DFT results

r2SCAN+rVV10 predicts that a polar o-phase (Pca21) ZrO2 (100) film with 6 layers of metal ions and vacuum on both sides (polar axis along c, 1×2 supercell, clean surfaces, 2 Nd substituting for Zr in the second cation layer, 1 O vacancy, both per 51 Å² supercell) (remark: not checked against measurements) has a mean Nd ECoN of 6.0, an average Nd bond length of 2.351 Å, a mean net atomic charge of Nd from Bader analysis of 2.13 e, a minimum Nd–Nd separation of 3.57 Å, a smallest separation between neodymium and a vacant oxygen site of 2.01 Å and an average change in bond vectors far from the dopants of 0.03 Å.